Q: What does r2SCAN+rVV10 give for the band of the umbrella of CH3 bonded to Si (3 modes per cell) at the reacting site after the step SiMe3Cl → SiMe3* + Cl* on clean Si(100)-p(2×2) with buckled dimers (1.2 nm² cell) (remark: not checked against measurements; the product may have lower forms)?
A: The absolute IR intensity A per cell (E-field perpendicular to the surface) is 6.5 km/mol.

Task: estimate the PBEsol on r2SCAN geometries result for aluminum vacancy hopping in cubic Al (Fm-3m) (self-diffusion) (remark: not checked against measurements).
Answer: migration barrier in all three dimensions 0.64 eV

Task: estimate the LAK on r2SCAN geometries result for an O atom (bonded to 1 In and 2 Ga at 1.85 to 2.13 Å) in amorphous InGaZnO_x (In/Ga/Zn molar ratio 1/4/1) (defect-free, quenched sample 3) (remark: such values missed their lab check; a learned potential made the glass).
Answer: ¹⁷O quadrupole coupling constant (C_Q) 4.68 MHz

Task: estimate the HSE06 result for a vacancy of S in zinc-blende ZnS (F-43m) (net spin 0 μB at charge +2 and 1 μB at charge +1) (remark: one charge is never the lowest (negative U); such values missed their lab check).
Answer: Franck–Condon energy E_FC in final charge state +2, from the ground-state geometry of initial charge state +1 1.11 eV, Huang–Rhys S of the final charge state +2 after a vertical transition at the geometry of charge state +1 87, ħΩ (charge +2, +2/+1 configuration coordinate) 12 meV, Franck–Condon energy E_FC in final charge state +1, from the ground-state geometry of initial charge state +2 0.94 eV, Huang–Rhys S of the final charge state +1 after a vertical transition at the geometry of charge state +2 71 and ħΩ (charge +1, +2/+1 configuration coordinate) 12 meV

Q: What does binary-encounter-Bethe (BEB) theory on G0W0 levels//ωB97X-D3(BJ) give for gaseous MgHEt (name: ethylhydridomagnesium) (remark: not checked against measurements)?
A: The electron-impact TICS at 70 eV is 10.1 Å², the electron-impact TICS at 100 eV is 9.42 Å², the electron-impact TICS at 200 eV is 7.05 Å², the electron-impact TICS at 500 eV is 3.95 Å² and the electron-impact TICS at 1000 eV is 2.35 Å².

Task: estimate the r2SCAN with semicore states result for an In atom (bonded to 6 O at 2.16 to 2.33 Å) in amorphous indium-zinc oxide (2:1 In:Zn) (defect-free, quenched sample 4) (remark: such values missed their lab check, which had only other elements; a learned potential made the glass).
Answer: C_Q (e²qQ/h) of ¹¹⁵In -89 MHz

Task: estimate the r2SCAN with half a core hole result for an O atom (neighbours Ga at 1.86 Å (which has 4 O), Ga at 1.99 Å (4 O), In at 2.09 Å (6 O)) in amorphous indium-gallium oxide (1:5 In:Ga) (defect-free, quenched sample 3, 1 eV broadening, energy scale calibrated to ZnO's measured peak) (remark: such values missed their lab check; a learned potential made the glass).
Answer: O K-edge absorption onset at a cross section of 0.25 Mb 532.06 eV, center of gravity of the O K-edge absorption from 528 to 548 eV 538.91 eV, energy of the 1st of 3 peaks in the oxygen K-edge X-ray absorption spectrum 535.2 eV, hν at the 2nd of 3 O K-edge absorption maxima 538.9 eV and O K-edge absorption peak energy (3rd of 3 peaks) 541.3 eV

Task: estimate the PBEsol ΔSCF on r2SCAN+rVV10 geometries result for a W atom (in F5W; bonded to 5 F, and to 2 O of the surface) of reacted WF6 (split into F5W (on Al and O) and F (on Al)) on bare a-Al2O3 surface (coverage 0.90 per nm²) (remark: not checked against measurements; one small patch, and a learned potential made the glass; other products may be lower; less sure, as electrons probably drifted into a level that the hole pulls down; less sure for a transition metal in a compound).
Answer: shift in W 4f7/2 core ionisation energy relative to tungsten attached to 6 F in WF6 gas -2.64 eV

Task: estimate the result of a mean-field microkinetic model on rev-vdW-DF2 (worse than guessing on published processes) for thermal ALD of CuAl on Al/Cu-terminated η2-CuAl(001) (axes b < c < a) from [CuCl]3, then Al(CH3)3 (doses: 10 Pa for 2 s then 100 Pa for 10 s, with 5 s purges) (remark: this model missed its lab check; growth may be false or begin too cold, as the functionals may put it too far downhill; growth from the precursor alone may be false; saturation is unsure, as dense layers rebuild the surface; self-limited growth, off the film's composition, with solid C favoured).
Answer: net GPC (Al, 100 °C) 0.00 atoms/nm² and net GPC (Cu, 100 °C) 7.2 atoms/nm²

Task: estimate the LAK on r2SCAN geometries result for a Ga atom (bonded to 5 O; 2.93 Å from the defect) at interstitial H (charge +1; as a hydroxyl; nearest metals In at 2.4 Å, In at 2.4 Å, In at 2.7 Å, Ga at 2.7 Å and Ga at 2.9 Å) in amorphous indium-gallium oxide (2:1 In:Ga) (remark: such values missed their lab check; a learned potential made the glass).
Answer: ⁷¹Ga quadrupolar coupling constant C_Q -10.6 MHz

Task: estimate the r2SCAN+rVV10//rev-vdW-DF2 result for the reaction Ru(CH2CHCHCH2)(PhEt)* → Ru(CH2CHCHCH2)* + PhEt* on Ru(0001) precovered with 7.5 O per nm² (1.59 nm² cell, PhEt: ethylbenzene) (remark: the same calculation in rev-vdW-DF2 missed its lab check on clean surfaces' barriers; an adsorbate's ring lies on the surface, and has nearly left its metal; an adsorbed state may be short-lived; the saddle is mainly another motion than the bond's breaking).
Answer: activation energy from the adsorbed reactant 0.08 eV

Task: estimate the optB88-vdW//rev-vdW-DF2 result for the conversion of adsorbed Cu(acac)2 into adsorbed Cu(acac) plus adsorbed acac on Al-terminated θ-CuAl2(001) covered beforehand with 1.6 CH3CH(CH2)CH3 per nm² (1.83 nm² cell, acac: acetylacetonate) (remark: the same calculation in rev-vdW-DF2 missed its lab check on clean surfaces' barriers; the surface itself rearranges; counts from the reactant's rearranged layer; the clean surface's value is doubtful; it binds differently on the clean surface).
Answer: ΔE_TS relative to the clean surface (gas-phase reference for both) -0.85 eV